{"formula": "ordered GaSe0.5S0.5", "sg": "Pm", "xc": "rVV10", "reciprocal of the direction-averaged inverse hole effective mass [m_0]": 0.226}
{"formula": "CrIr", "sg": "P-6m2", "case": "rhodium-for-iridium substitution, site fraction 1/18", "xc": "HSE06 hybrid DFT", "density of electronic states g(E) within roughly 0.4 eV on either side of the Fermi level [states/eV per atom]": 0.673}
{"formula": "KTl", "case": "(11-20) surface slab, t ≈ 11 Å, outermost Tl atoms replaced with In", "xc": "GGA-PBEsol", "avg. NN distance rNN [angstrom]": 3.316, "height difference Δz between the highest and lowest atoms [angstrom]": 9.055, "shortest interatomic distance between a substituted site and the remainder of the film [angstrom]": 2.919}
{"formula": "ScMnRuSi2", "sg": "I-4m2", "xc": "GGA-PBEsol", "C13 [GPa]": 120.0, "C33 [GPa]": 271.2, "C44 [GPa]": 75.18, "maximum local spin moment [Bohr magnetons]": 2.456, "Poisson's ratio (Voigt–Reuss–Hill average)": 0.311, "polycrystalline P-wave velocity [km s⁻¹]": 6.700}
{"formula": "CaPd2GeSi", "sg": "P4/nmm", "case": "neutral Pd-on-Ca antisite, 30-atom cell", "xc": "optB88-vdW", "density of electronic states g(E) within roughly 0.4 eV on either side of the Fermi level [states/eV per atom]": 0.455}
{"formula": "HfMo2S6", "sg": "P-31m", "xc": "PBEsol+DMFT", "maximum long-time d-shell magnetic moment in the paramagnetic phase [Bohr magnetons]": 0.275, "largest instantaneous d-electron local moment [Bohr magnetons]": 1.824, "quasiparticle mass renormalisation": 1.174}
{"formula": "InGa4NAs4", "sg": "R3m", "case": "neutral gallium vacancy (site 1 of 4), 40-atom supercell", "xc": "HSE06 hybrid DFT", "theoretical highest occupied to lowest unoccupied eigenvalue gap [eV]": 0.000}
{"formula": "Ti2O3 (titanium(III) oxide)", "sg": "Immm", "xc": "DFT-LDA", "density of electronic states g(E) within roughly 0.4 eV on either side of the Fermi level [states/eV per atom]": 0.501}
{"formula": "Zn2TiO4 (zinc orthotitanate)", "sg": "P4322", "case": "arsenic-for-zinc substitution (6-fold site), site fraction 1/8", "xc": "HSE06 hybrid DFT", "remark": "doubtful: the cell isn't fully relaxed", "theoretical width of the largest electronic gap close to EF [eV]": 1.620, "theoretical highest occupied to lowest unoccupied eigenvalue gap [eV]": 1.620, "net spin magnetisation per cell [Bohr magnetons]": 1, "maximum local spin moment [Bohr magnetons]": 0.692, "observed": "undoped Zn2TiO4 (cubic inverse spinel, Fd-3m): optical gap = 3.56 eV (direct Tauc plot, phase assigned within multiphase powder, diffuse reflectance Tauc plot)"}
{"formula": "La2AsTe", "sg": "P4/mmm", "xc": "r2SCAN meta-GGA", "density of electronic states g(E) within roughly 0.4 eV on either side of the Fermi level [states/eV per atom]": 0.452}
{"formula": "CoPd", "sg": "P-6m2", "case": "(11-20) facet, slab thickness = 6.6 Å", "xc": "HSE12s", "theoretical bandgap energy [eV]": 0.0, "observed": "bulk Pd0.5Co0.5 (alloy): band gap = 0 eV (metallic, no gap)"}
{"formula": "ZrWMoS6", "case": "neutral sulfur vacancy (next to 2 Mo and 1 W) in a sheet, 27-atom supercell", "xc": "HISS", "remark": "doubtful", "theoretical width of the largest electronic gap close to EF [eV]": 0.567}
{"formula": "BaSrPt", "sg": "P3m1", "case": "(11-20) facet, slab thickness = 8.8 Å", "xc": "r2SCAN meta-GGA", "work function Φ [eV]": 2.5}
{"formula": "MoIr2Rh4Ga", "sg": "P4/mmm", "xc": "GGA-PBEsol", "transverse sound velocity vt of the polycrystalline aggregate [km s⁻¹]": 3.217, "ΘD (elastic) [K]": 444.7}
{"formula": "V5Ir", "sg": "Cmmm", "xc": "r²SCAN+SOC", "atomic volume [A^3/atom]": 13}
{"formula": "Ge6Si5C3", "sg": "Cm", "case": "neutral interstitial germanium, 28-atom supercell", "xc": "HSE06 hybrid DFT", "density of electronic states g(E) within roughly 0.4 eV on either side of the Fermi level [states/eV per atom]": 0.082}